Computed values

Task: estimate the GGA-PBEsol result for a neutral Si vacancy (site 6 of 11) in Ge3Si11C2 (P1) (32-atom cell) (remark: doubtful: it relaxed to a cell whose proportions differ from the given one's by over 8%).
Answer: DOS within ~0.4 eV of EF 0.187 states/eV per atom

Task: estimate the N12-SX result for the (110) surface plane of ordered In₀.₅Al₀.₅As₀.₅Sb₀.₅ (No. 31) (15.0-Å-thick slab).
Answer: computed VBM–CBM gap 1.61 eV

Task: estimate the r²SCAN result for the (010) surface of HfRuSi (Pnma) (6.1 Å film).
Answer: work function Φ 4.45 eV

Q: What does HISS give for GaAl₂Te₃ (No. 12)?
A: The computed VBM–CBM gap is 2.21 eV.

Q: What does r2SCAN+rVV10 give for Te_{Br} (site 4 of 5) in Y₆NiBr₁₀ (No. 2) (1 out of 20) (remark: doubtful: it includes the strain energy of another functional's geometry)?
A: The substitutional energy is 1.76 eV.

Task: estimate the PET-OMat-S (machine-learned potential) result for neutral v_{Ni} in ZrNiCuAl (No. 164) (32-atom supercell, referenced to the pure elements).
Answer: formation energy E_f 1.83 eV

Q: What does GGA-PBEsol give for neutral v_{As} in InGa₂N₂As (No. 44) (30-atom supercell)?
A: The DOS within ~0.4 eV of EF is 0.104 states/eV per atom.

Task: estimate the DFT-LDA result for the (100) surface plane of UFe₂Si₂ (No. 139) (7.8-Å-thick slab) (remark: doubtful).
Answer: computed VBM–CBM gap 0.00 eV
Experiment gives bulk UFe2Si2 (ThCr2Si2 type, I4/mmm) a band gap of 0 eV (a metal, no gap).

Q: What does HSE give for neutral v_{N} (next to 1 Ga, 1 Sc and 2 Y) in YSc₂GaN₄ (No. 6) (32-atom supercell)?
A: The computed largest energy gap near the Fermi level is 1.309 eV, the computed highest occupied to lowest unoccupied eigenvalue gap is 0.641 eV, the total magnetization of the cell is 1 μ_B and the largest local magnetic moment (spin contribution) is 0.069 μ_B.

Task: estimate the r²SCAN result for a neutral Rh-on-S antisite in Rh3InPbS2 (R-3m) (28-atom cell, from the pure elements).
Answer: formation energy E_f 2.87 eV

Task: estimate the r²SCAN result for the (101) surface plane of FeIn₂Se₄ (No. 121) (15.4-Å-thick slab).
Answer: E_vac − E_CBM 5.07 eV

Task: estimate the HISS result for a neutral Ge-on-N antisite in Ta3GeN (Cmcm) (30-atom cell).
Answer: DOS within ~0.4 eV of EF 0.318 states/eV per atom